| compound | symmetry | system | functional | remark | calculated bandgap [eV] |
|---|---|---|---|---|---|
| tetragonal TaRh2Al | P4/mmm, tetragonal | (110) surface, 8.1-Å-thick slab | BEEF-vdW | - | 0.00 |
| hexagonal HfAuAl | P-62m, hexagonal | - | HSE06 | - | 0.00 |
| trigonal RbCdInCl6 | P312, trigonal | (11-20) surface, 10.0-Å-thick slab | HSE06 | - | 4.66 |
| monoclinic In4GaAs3N2 | C2/m, monoclinic | - | LDA | - | 0.00 |
| orthorhombic Mg2ScSn3 | Cmmm, orthorhombic | - | OFR2 | - | 0.00 |
| tetragonal Ta2Nb2Ru | I4/mmm, tetragonal | (110) surface, 6.8-Å-thick slab | HSE06 | - | 0.00 |
| monoclinic Ge5Si | P2_1/m, monoclinic | - | r²SCAN+SOC | - | 0.43 |
| orthorhombic BeCdSe2 | Pna2_1, orthorhombic | (100) surface, 16.8-Å-thick slab | HISS | - | 3.28 |
| hexagonal SrPdAs | P6_3/mmc, hexagonal | (11-20) surface, 8.5-Å-thick slab | PBEsol | - | 0.00 |
| tetragonal RhGaO4 | I4_1md, tetragonal | (110) surface, 11.2-Å-thick slab | HISS | doubtful | 0.23 |
| cubic Rb2SiF6 | Fm-3m, cubic | (110) surface, 11.9-Å-thick slab | PBEsol | - | 6.73 |
| Ga3BNAs3 | Cm | (010) surface, 7.3 Å film | PBEsol | - | 1.01 |
| Ti2Ag | I4/mmm | (101) surface, 5.6 Å film | PBEsol+DMFT | - | 0.00 |
| V2Ru3Ge2 | R3m | (11-20) surface, 6.2 Å film | HSE06 | - | 0.00 |
| Pb4Ge2TeSe5 | C2/m | - | HSE06 | - | 0.51 |
| tetragonal HfNb2Si2 | P4/mbm, tetragonal | (100) surface, 3.4-Å-thick slab | PBEsol+DMFT | - | 0.00 |
| tetragonal AgPd2Bi | P4/mmm, tetragonal | - | LDA | - | 0.00 |
| monoclinic ZrSeTe | Cm, monoclinic | sheet, 1L | HSEsol | - | 0.25 |
| Y5Ir2 | - | (001) film, approx. thickness 7 Å, Cu instead of the outermost Ir | HSE12+SOC | - | 0.00 |
| Sc6ZnSe5 | C2/m | (010) surface, 5.7 Å film | HSE06 | - | 0.00 |
| CoPd2Al3 | P4/mmm | - | HSE06 | - | 0.00 |
| Pt4Cu5 | I4/mmm | (100) surface, 7.9 Å film | HSE06 | - | 0.00 |
| tetragonal LaCu2GaSn | P4/nmm, tetragonal | (100) surface, 4.4-Å-thick slab | PBEsol | - | 0.00 |
| hexagonal LaScNiP2 | P6_3mc, hexagonal | (10-10) surface, 13.8-Å-thick slab | HSE06 | - | 0.00 |